Al<sub>2</sub>InP<sub>2</sub>N (space group No. 44) by DFT (r2SCAN) (remark: without LO-TO splitting) → top zone-centre optical mode 723 cm-1